{"compound": "diamond cubic Si", "space_group": "Fd-3m", "system": "As on Si's site next to Pt on Si's site, charge -1, spin 1, about C3v symmetry, nucleus: Si with 3 Si at 2.34 to 2.36 Å and 1 As at 2.37 Å, 3.88 Å from the atom with the most spin, mean of 3 alike", "method": "DD-PBE0 on HSE06 geometries", "remark": "the ground state is unsure; sensitive to the k-mesh; rough, as it's sensitive to the k-mesh; the isotropic part lacks core polarization", "isotropic ²⁹Si hyperfine coupling a [MHz]": -9.32, "axial ²⁹Si hyperfine coupling b (A∥ = a + 2b) [MHz]": -1.13}